Calculations on YCu4Ga8 (space group I4/mmm) with r²SCAN yield a per-atom electron population of the occupied Ga(4p) states of 2.2 and a centroid of the occupied Ga 4p PDOS (EF = 0) of -4.54 eV.